Calculations on NiPt (space group I41/amd) with r2SCAN yield a volume of 13.1 Å³/atom.
With r²SCAN+rVV10, we obtain for the (010) surface of Y4In2Se7 (space group C2/m) an ionization energy of 4.40 eV.
Calculations on CaBaCs₄H₈ (space group Cmmm, no. 65) with DD-r²SCANH with spin-orbit coupling yield a computed band gap of 5.09 eV.
Calculations on Al₄In₄Se₃S₅ (space group Cc, no. 9) with r2SCAN yield a bulk modulus of 19 GPa.
With r2SCAN, we obtain for CoTc₃Ti₃ (space group Cmcm, no. 63) a largest atomic moment of 1.21 μB, a magnetisation of 0.00 T, a size of the spin polarisation at Fermi level of 0.00 % and a lead of parallel spins over the best other order of -13 meV per magnetic atom.
Calculations on Ta₂Cs₄S₁₁ (space group Pca2₁, no. 29) with HSE06 yield a computed band gap of 2.66 eV.
Calculations on the (0001) surface of Ga₂Ni₃Si₃ (space group R3̄m, no. 166) (non-spin-polarized) with r2SCAN yield a surface energy of 1.29 J/m2.
With HSE06, we obtain for TiTaVCo₃Ge₂Bi (space group Cm, no. 8) a computed band gap of 1.49 eV.